Calculated properties

r²SCAN predicts that V_O in amorphous In-W-Zn-O (In:W:Zn = 3:1:2 at. ratio) (remark: a learned potential made the glass; not checked against measurements) has a std. dev. over sites of the lowest single-hop barrier for the vacancy to move, charge +2 of 0.31 eV.
r²SCAN predicts that cleavage fracture on (100) planes in hafnium(IV) carbide (space group Fm-3m) (remark: this method missed its lab check; leaves out plastic flow and lattice trapping) has a minimum Griffith mode-I fracture toughness over crack-front directions of 1.35 MPa m^0.5 and a maximum Griffith mode-I fracture toughness over crack-front directions of 1.36 MPa m^0.5.
PBEsol on r2SCAN geometries gives K migration by the vacancy mechanism in Pd2Si (space group P-62m) (on Pd's site, paired with a vacancy of Pd) (remark: the same calculation in r2SCAN missed its lab check) an extrinsic diffusion activation energy (fixed vacancy concentration) of 0.85 eV.
r2SCAN+rVV10 predicts that an isolated Zr adatom at the A-type step (square microfacet) of Ag(111) (remark: the adatom is metastable, as it's lower once it enters or rearranges the surface; functionals disagree on its spin) has an E(step foot) − E(terrace) of -0.874 eV.
r2SCAN on HSE06 geometries predicts that a defect pair of a C-on-O substitution and a Sr-on-Hf substitution in ordered Hf0.5Zr0.5O2 (space group Pc) (polar orthorhombic phase, Hf and Zr in alternate (001) planes, charge -1, spin 1/2, on the O site with 2 Hf and 1 Zr at a mean 2.11 Å, about C1 symmetry, nucleus: O with 2 Zr at 2.05 to 2.18 Å and 1 Hf at 2.12 Å, 2.83 Å from the atom with the most spin) (remark: in a test radical the isotropic part was over 25% off the all-electron value) has a ¹⁷O A_iso of -14.5 MHz and an anisotropic ¹⁷O hyperfine coupling constant b (A∥ = a + 2b) of -3.93 MHz.
r2SCAN+rVV10 predicts that a Re adatom on Zn(0001) (remark: functionals disagree on its spin) has an adatom–Zn bond length (shortest) at the lowest-barrier diffusion transition state of 2.52 Å, a zTS − z_top(clean) for the lowest-barrier hop of 1.89 Å, a Bader charge at the transition state for the most favourable hop of -0.21 e and an abs(μ_spin) on the adatom (Hirshfeld, easiest-hop saddle) of 3.39 μB.
HSE06 at r2SCAN's lattice predicts that a defect pair of an As-on-Ge substitution and a Si-on-Ge substitution in rutile germanium(IV) oxide (space group P4_2/mnm) (q = -1, C2v) has a ⟨d(Si–O)⟩ over 4 O neighbors of the defect Si of 1.760 Å.
r2SCAN+rVV10 with HSE06 band edges gives P on Al's site in GaAlSb2 (space group P-4m2) (an ordered alloy) (remark: such peaks were too low in GaN) a luminescence band maximum for radiative capture of a hole by the defect with charge 0 of 0.63 eV.
HSE06 on r2SCAN geometries gives AlSb (F-43m) with C on 6.25% of the Sb sites (1.1×10²¹ cm⁻³) (periodic array of neutral dopants, at the undoped r2SCAN+rVV10 lattice, no spin-orbit coupling) (remark: this method missed its lab check) an optical mass m_opt of the pristine host in the rigid-band approximation (RBA) at equivalent hole doping of 0.437 m_e and an unscreened free-carrier plasma energy from rigid emptying of the undoped host's valence bands to the same hole concentration of 1.84 eV.
PBEsol + non-self-consistent spin-orbit coupling on rescaled r2SCAN geometries predicts that zirconium disilicide (space group Cmcm) (remark: not checked against measurements) has an area-normalised bulk conductance in the ballistic limit ([1-10] direction, 300 K) of 0.241 ×10¹⁵ S/m².
HSE06 gives an O vacancy near the interface of amorphous La2O3 on amorphous SiO2 (3.3 Å into the amorphous SiO2 from interface 1, at a site bonded to 2 Si) (remark: one site in one model; this method missed its lab check) an a_iso (29Si, atom with the most spin, q = -1) of -572.0 MHz.
r²SCAN gives a defect pair of a Ga-on-Al substitution and a S-on-N substitution in aluminium nitride (most favourable atomic arrangement for each defect charge) (remark: not checked against measurements) a P_min (q = 0), lowest principal value of the elastic dipole tensor Pij (P > 0 for expansion) of 19.9 eV, a median of the three elastic dipole tensor eigenvalues for the defect with charge 0 (positive when the crystal tends to expand) of 20.8 eV and a maximum eigenvalue of the elastic dipole tensor Pij for q = 0 (positive = expansive) of 24.1 eV.
RPBE//rev-vdW-DF2 predicts that the Ir(acetylacetonate)2 adsorbate on the Ir(100) slab (acac: acetylacetonate) (remark: the same calculation in rev-vdW-DF2 missed its lab check) has a formation energy relative to Ir(s), CH4(g), H2O(g) and H2(g) of 13.21 eV.
optB88-vdW//rev-vdW-DF2 gives the reaction Sc(acac)3* → Sc(CH3C(O)CHC(CH2)O)(acac)2* + H* on Al/Sc-terminated Al3Sc(111) precovered with 10.3 Sc per nm² (2.03 nm² cell, acac: acetylacetonate) (remark: the same calculation in rev-vdW-DF2 missed its lab check on clean surfaces' barriers; the surface itself rearranges; it may split as it lands) an Ea from the adsorbed reactant of 0.66 eV.
PBEsol on HSE06 geometries predicts that a defect pair of a N-on-O substitution and a N-on-O substitution in rutile tin(IV) oxide (charge -1, spin 1/2, about Cs symmetry, nucleus: Sn with 6 O at 2.04 to 2.07 Å, 4.7 Å from the atom with the most spin) has a net unpaired spin inside the atomic Voronoi polyhedron of -0.001 electrons.
LDA gives a bilayer of GaSe-type Ga2SSe (S-Ga-Ga-Se from the bottom) on HfS2 sliding from AbC AccA to AbC BaaB stacking (sites lettered from the bottom, anions in capitals, strained to a common lattice) (remark: not checked against measurements; the LDA lacks long-range dispersion) an interlayer binding energy (in AbC AccA stacking) of 10.22 meV/Å².
r2SCAN+rVV10 gives a shorted capacitor of tetragonal (P4mm) BaTiO3 (001) between Pt(001) electrodes (17 cation planes thick, ending in TiO2, fcc Pt strained to fit the film, abrupt single-domain model, with Nb in place of all the outermost cations at its top interface, polarized toward the top interface, reached by spontaneous reversal from the opposite polarity, at the interface that the polarization points away from) (remark: not checked against measurements) an area-normalised count of contacts from film oxygen to electrode platinum of 12.7 per nm², a d_min(O_film–Pt_electrode) of 2.09 Å, a ⟨d⟩ of O(film)–Pt(electrode) contacts of 2.11 Å, an area-normalised count of contacts from film titanium to electrode platinum of 25.4 per nm², a d_min(Ti_film–Pt_electrode) of 2.93 Å and a ⟨d⟩ of Ti(film)–Pt(electrode) contacts of 2.94 Å.
r²SCAN gives an O atom (bonded to 3 In and 1 Ga; 3.03 Å from the defect) at an O vacancy (charge 0; the missing O was bonded to 4 In; nearest metals In at 1.5 Å, In at 2.2 Å, In at 2.2 Å, In at 2.5 Å and In at 3.7 Å) in a-In-Ga-O (cation ratio In:Ga = 3:1) (remark: such values missed their lab check; a learned potential made the glass) a ¹⁷O NMR quadrupolar coupling parameter C_Q of -2.94 MHz and a quadrupolar asymmetry parameter ηQ of 0.55.
r2SCAN+rVV10 on r2SCAN geometries gives a single Ga impurity atom in glassy SiO2 with 1 OH group to 6 Si (q = 0, ensemble mean over amorphous models, lowest-energy site in each) (remark: not checked against measurements; the glass is a bond-switching model) a solution energy with bulk gallium as the reference state of 1.63 eV and a solution energy relative to a free Ga atom of -1.40 eV.
HSE06 ΔSCF on r2SCAN+rVV10 geometries gives a surface O atom (bonded to O and 2 Hf; level with the adsorbate-free surface's top heavy atom; one of 2 alike) beside reacted F2 (split into 2 × F (on Hf)) on bare m-HfO2(001) surface (adsorbate coverage of 0.95 per nm²) (remark: its lab check passed, but had no case like this; the surface is metastable, as it has a lower form; other products may be lower; less sure, as electrons probably drifted into a level that the hole pulls down) an EB(O 1s) (adsorbate-free surface E_vac = 0, calibrated to one experimental line) of 537.83 eV and a ΔEB(O 1s) relative to the substrate line of 1.79 eV.
r2SCAN ΔSCF predicts that an In atom (neighbours O at 2.11, 2.11, 2.14 and 2.19 Å; H at 1.88 Å; nearest metal Zn at 2.88 Å; 1.88 Å from the defect) at interstitial H (charge -1; as H on metal; nearest metals In at 1.9 Å, Zn at 2.0 Å, In at 2.2 Å, In at 3.2 Å and In at 3.2 Å) in a-In-Zn-O (cation ratio In:Zn = 1:2) (remark: not checked against measurements; a learned potential made the glass; usually not the lowest form at this charge; without the cell's charged background, about 0.2 eV higher per unit of positive charge) has an In 3d BE shift vs. mean In BE of the defect-free film of -0.19 eV.
ωB97M-V//ωB97X-D3(BJ) predicts that the gas-phase oxidative addition CuCp + CH4 → CuH(CH3)Cp (remark: this method missed its lab check on transition metals' reaction enthalpies; a species has a lower, rearranged form; a species is a high-lying triplet, not what would really form) has a reaction enthalpy ΔHr (298 K) of 261.0 kJ/mol, a ΔG of reaction at 100 °C and 1 bar of 292.2 kJ/mol, a ΔG of reaction at 200 °C and 1 bar of 301.2 kJ/mol, a ΔG of reaction at 300 °C and 1 bar of 309.9 kJ/mol and a ΔG of reaction at 400 °C and 1 bar of 318.3 kJ/mol.
HSE06 gives an O vacancy with added H and F near the interface of monoclinic HfO2(001) on amorphous SiO2 (0.2 Å into the monoclinic HfO2 from interface 1) (remark: one site in one model; this method missed its lab check) an a_iso (29Si, atom with the most spin, q = +1) of -1394.7 MHz.
DD-PBE0 on HSE06 geometries predicts that a defect pair of a Sc-on-Zr substitution and a Ta-on-Zr substitution in baddeleyite (zirconium(IV) oxide) (charge +1, spin 1/2, about C1 symmetry, nucleus: O with 1 Sc at 2.14 Å and 2 Zr at 2.20 to 2.26 Å, with the most spin) has a ¹⁷O A_iso of -39.9 MHz, an anisotropic ¹⁷O hyperfine coupling constant b (A∥ = a + 2b) of -120 MHz, an electric quadrupole interaction constant eQV_zz/h of O-17 of -14.3 MHz and a net unpaired spin inside the atomic Voronoi polyhedron of 0.814 electrons.